bimolecular gas-phase addition step H2S + MoO2Cl2 → MoO(OH)(SH)Cl2 | transition-state theory with Eckart tunneling on ωB97M-V//ωB97X-D3(BJ) (remark: not checked against measurements; may be far slower at low pressure) | log10 per-collision reaction probability (HPL, 100 °C) -17.2 | log10 per-collision reaction probability (HPL, 200 °C) -14.6 | log10 per-collision reaction probability (HPL, 300 °C) -12.9 | log10 per-collision reaction probability (HPL, 400 °C) -11.6
addition W((CH3)3CN)2(N(CH3)2)2(g) + N2H4(g) → W((CH3)3CNH)((CH3)3CN)(N(CH3)2)2(NH2NH)(g) | transition-state theory with Eckart tunneling on ωB97M-V//ωB97X-D3(BJ) (remark: not checked against measurements; may be far slower at low pressure) | log10 per-collision reaction probability (HPL, 100 °C) -17.3 | log10 per-collision reaction probability (HPL, 200 °C) -15.2 | log10 per-collision reaction probability (HPL, 300 °C) -13.7 | log10 per-collision reaction probability (HPL, 400 °C) -12.6
gas-phase formation of TaHF4 and GeH3F from TaF5 and GeH4 via ligand exchange | transition-state theory with Eckart tunneling on ωB97M-V//ωB97X-D3(BJ) (remark: not checked against measurements) | log10 per-collision reaction probability (HPL, 100 °C) -16.6 | log10 per-collision reaction probability (HPL, 200 °C) -13.8 | log10 per-collision reaction probability (HPL, 300 °C) -11.9 | log10 per-collision reaction probability (HPL, 400 °C) -10.6
gas-phase reaction RuCp2 + Si(OH)(OSiH3)3 → RuCp(OH) + Si(OSiH3)3(cyclo[CHCHCHCHCH]), second reactant: a molecular model of a lone silanol; surface modeled: silica | transition-state theory with Eckart tunneling on ωB97M-V//ωB97X-D3(BJ) (remark: not checked against measurements; another of the model's groups binds in the highest saddle, which may lie too low) | log10 per-collision reaction probability (HPL, 100 °C) -48.0 | log10 per-collision reaction probability (HPL, 200 °C) -37.8 | log10 per-collision reaction probability (HPL, 300 °C) -32.2 | log10 per-collision reaction probability (HPL, 400 °C) -28.4
reaction of Sn(CH3)3(NH2) with NH3 to form Sn(CH3)2(NH2)2 and CH4 in the gas phase | transition-state theory with Eckart tunneling on ωB97M-V//ωB97X-D3(BJ) (remark: this method missed its lab check on rates) | log10 per-collision reaction probability (HPL, 100 °C) -27.0 | log10 per-collision reaction probability (HPL, 200 °C) -22.3 | log10 per-collision reaction probability (HPL, 300 °C) -19.2 | log10 per-collision reaction probability (HPL, 400 °C) -16.9
gas-phase formation of AlH(CH3)2 and SiCl(CH3)3 from Al(CH3)2Cl and SiH(CH3)3 via ligand exchange | transition-state theory with Eckart tunneling on ωB97M-V//ωB97X-D3(BJ) (remark: not checked against measurements) | log10 per-collision reaction probability (HPL, 100 °C) -15.6 | log10 per-collision reaction probability (HPL, 200 °C) -13.6 | log10 per-collision reaction probability (HPL, 300 °C) -12.3 | log10 per-collision reaction probability (HPL, 400 °C) -11.3
gas-phase protolysis Mo(CH2CHCH2)Cp(CO)2 + (CH3)2NNH2 → Mo(CH3N(CH3)NH)Cp(CO)2 + CH3CHCH2 | transition-state theory with Eckart tunneling on ωB97M-V//ωB97X-D3(BJ) (remark: this method missed its lab check on rates) | log10 per-collision reaction probability (HPL, 100 °C) -22.5 | log10 per-collision reaction probability (HPL, 200 °C) -19.2 | log10 per-collision reaction probability (HPL, 300 °C) -16.9 | log10 per-collision reaction probability (HPL, 400 °C) -15.3
reaction of WO(OH)Cl3 with H2O to form WO(OH)2Cl2 and HCl in the gas phase | transition-state theory with Eckart tunneling on ωB97M-V//ωB97X-D3(BJ) (remark: this method missed its lab check on rates) | log10 per-collision reaction probability (HPL, 100 °C) -4.9 | log10 per-collision reaction probability (HPL, 200 °C) -4.9 | log10 per-collision reaction probability (HPL, 300 °C) -4.9 | log10 per-collision reaction probability (HPL, 400 °C) -4.8